According to r2SCAN meta-GGA, MnFeGa (space group P63/mmc) has a largest atomic magnetic moment of 3.49 Bohr magnetons, a Js of 1.75 T, a Fermi-level spin polarization magnitude of 70 % and an E(lowest non-FM order) − E(FM) of 29 meV per magnetic atom. At the r2SCAN meta-GGA level, NiY₃Te (space group C2/m) (remark: the magnetic order is undecided) shows a largest atomic magnetic moment of 0.13 Bohr magnetons, a Js of 0.07 T and a Fermi-level spin polarization magnitude of 19 %. At the r2SCAN meta-GGA level, MnP-type ruthenium monophosphide shows a largest atomic magnetic moment of 0.26 Bohr magnetons, a Js of 0.00 T, a Fermi-level spin polarization magnitude of 0.00 % and an E(lowest non-FM order) − E(FM) of -8 meV per magnetic atom. At the r2SCAN meta-GGA level, Zn₄Pt₄Gd₃ (space group Immm) (remark: the magnetic order is undecided) shows a largest atomic magnetic moment of 7.08 Bohr magnetons, a Js of 1.21 T, a Fermi-level spin polarization magnitude of 14 % and an E(lowest non-FM order) − E(FM) of 2 meV per magnetic atom. At the r2SCAN meta-GGA level, TiScN (space group Pnma) shows a largest atomic magnetic moment of 0.28 Bohr magnetons, a Js of 0.00 T, a Fermi-level spin polarization magnitude of 0.00 % and an E(lowest non-FM order) − E(FM) of -9 meV per magnetic atom. At the r²SCAN+rVV10 level, In₂Y₆O (space group Fm-3m) (remark: the magnetic order is undecided) shows a largest atomic magnetic moment of 0.20 Bohr magnetons, a Js of 0.00 T, a Fermi-level spin polarization magnitude of 0.00 % and an E(lowest non-FM order) − E(FM) of -1 meV per magnetic atom. According to r2SCAN meta-GGA, Ti8FeRh3 (space group P4/mmm) (remark: the magnetic order is undecided) has a largest atomic magnetic moment of 0.89 Bohr magnetons, a Js of 0.01 T, a Fermi-level spin polarization magnitude of 6 % and an E(lowest non-FM order) − E(FM) of 0.0 meV per magnetic atom. According to r²SCAN+U, V₅O₁₂ (space group P2₁/c) (remark: the magnetic order is undecided) has a largest atomic magnetic moment of 0.69 Bohr magnetons, a Js of 0.05 T and an E(lowest non-FM order) − E(FM) of 0.0 meV per magnetic atom. According to r2SCAN meta-GGA, In₃Bi₂O₈ (space group C2/m) (remark: the magnetic order is undecided) has a largest atomic magnetic moment of 0.10 Bohr magnetons, a Js of 0.04 T and a Fermi-level spin polarization magnitude of 18 %. According to r2SCAN meta-GGA, Ru₂GaO₆ (space group P321) has a largest atomic magnetic moment of 1.22 Bohr magnetons, a Js of 0.00 T and a Fermi-level spin polarization magnitude of 0.00 %. According to r²SCAN+U, V₁₀BaO₁₇ (space group C2/c) (remark: the magnetic order is undecided) has a largest atomic magnetic moment of 1.48 Bohr magnetons, a Js of 0.38 T and an E(lowest non-FM order) − E(FM) of -19 meV per magnetic atom. At the r2SCAN meta-GGA level, HfZr3C2 (space group P-3m1) shows a largest atomic magnetic moment of 0.06 Bohr magnetons, a Js of 0.00 T, a Fermi-level spin polarization magnitude of 0.00 % and an E(lowest non-FM order) − E(FM) of -5 meV per magnetic atom.